Simulation summary

- WH (space group P63/mmc, hexagonal), -3% biaxial strain in the (0001) plane: MACE-MPA-0 (machine-learned potential) lowest zone-center optical phonon frequency (negative if imaginary) 111.5 cm⁻¹
- NaCa4B3N6 (space group Im-3m): DFT-PBEsol lowest zone-center optical phonon frequency (negative if imaginary) 113.7 cm⁻¹, mean electronic dielectric constant ε∞ 4.374, isotropically averaged refractive index n(λ → ∞) 2.091, linear birefringence (e-ray index minus o-ray index) 0.000
- ZrScY (space group P3m1, trigonal): SevenNet-l3i5 (machine-learned potential) lowest zone-center optical phonon frequency (negative if imaginary) 56.12 cm⁻¹
- ThSi2-type YSi2 (space group I41/amd), +1.5% uniaxial strain along [100]: DFT-PBEsol lowest zone-center optical phonon frequency (negative if imaginary) 99.16 cm⁻¹
- NaAg4Br5 (space group I4/mmm), +1.6% biaxial strain in the (001) plane, other dimensions held: hybrid DFT (HSE06) lowest zone-center optical phonon frequency (negative if imaginary) 21.03 cm⁻¹
- ordered Ga0.75Al0.25P0.5Sb0.5 (space group Amm2, orthorhombic): PET-OMat-S (machine-learned potential) lowest zone-center optical phonon frequency (negative if imaginary) 45.98 cm⁻¹, κl,avg (300 K) 17.59 W/(m·K), average lattice thermal conductivity of the isotopically pure crystal at 300 K 18.01 W/(m·K)
- CuLaSe2 (space group R-3m, rhombohedral): PET-MAD-S 1.6 (machine-learned potential) lowest zone-center optical phonon frequency (negative if imaginary) 46.32 cm⁻¹
- In2ScYN4 (space group Cm, monoclinic): PET-OMAD-S (machine-learned potential) lowest zone-center optical phonon frequency (negative if imaginary) 116.6 cm⁻¹
- CaLa2Ru (space group P4/mmm): DFT-PBEsol lowest zone-center optical phonon frequency (negative if imaginary) 44.18 cm⁻¹
- delafossite InCuO2: DFT-PBEsol lowest zone-center optical phonon frequency (negative if imaginary) 124.9 cm⁻¹, κl,avg (300 K) 28.09 W/(m·K), in-plane (⊥ c) lattice thermal conductivity at 300 K 24.38 W/(m·K), c-axis κ_lat at 300 K 35.53 W/(m·K), average lattice thermal conductivity of the isotopically pure crystal at 300 K 28.70 W/(m·K)
- Pd3Zn (space group Pm-3m): hybrid DFT (HSE06) lowest zone-center optical phonon frequency (negative if imaginary) 131.5 cm⁻¹
- Ti2ZrS4Se2 (space group P3m1), -1% biaxial strain in the (0001) plane: r2SCAN+D3(BJ) lowest zone-center optical phonon frequency (negative if imaginary) 26.46 cm⁻¹